Calculated properties

1. Hf3Si2 (P4/mbm): r2SCAN meta-GGA vibrational Helmholtz energy A_vib at 50 K 38 meV atom⁻¹, vibrational Helmholtz energy A_vib at 100 K 35 meV atom⁻¹, vibrational Helmholtz energy A_vib at 200 K 19 meV atom⁻¹, vibrational Helmholtz energy A_vib at 298 K -8 meV atom⁻¹, vibrational Helmholtz energy A_vib at 600 K -130 meV atom⁻¹, vibrational Helmholtz energy A_vib at 1000 K -350 meV atom⁻¹
2. orthorhombic CaY2Te4 (No. 74): r2SCAN+rVV10 vibrational Helmholtz energy A_vib at 50 K 21 meV atom⁻¹, vibrational Helmholtz energy A_vib at 100 K 14 meV atom⁻¹, vibrational Helmholtz energy A_vib at 200 K -12 meV atom⁻¹, vibrational Helmholtz energy A_vib at 298 K -51 meV atom⁻¹, vibrational Helmholtz energy A_vib at 600 K -212 meV atom⁻¹, vibrational Helmholtz energy A_vib at 1000 K -487 meV atom⁻¹
3. monoclinic EuSbO4 (No. 14): r2SCAN meta-GGA vibrational Helmholtz energy A_vib at 50 K 66 meV atom⁻¹, vibrational Helmholtz energy A_vib at 100 K 64 meV atom⁻¹, vibrational Helmholtz energy A_vib at 200 K 55 meV atom⁻¹, vibrational Helmholtz energy A_vib at 298 K 39 meV atom⁻¹, vibrational Helmholtz energy A_vib at 600 K -48 meV atom⁻¹, vibrational Helmholtz energy A_vib at 1000 K -219 meV atom⁻¹
4. tetragonal magnesium indium sulfide (MgIn2S4) (No. 121): r2SCAN+rVV10 vibrational Helmholtz energy A_vib at 50 K 39 meV atom⁻¹, vibrational Helmholtz energy A_vib at 100 K 35 meV atom⁻¹, vibrational Helmholtz energy A_vib at 200 K 18 meV atom⁻¹, vibrational Helmholtz energy A_vib at 298 K -9 meV atom⁻¹, vibrational Helmholtz energy A_vib at 600 K -134 meV atom⁻¹, vibrational Helmholtz energy A_vib at 1000 K -357 meV atom⁻¹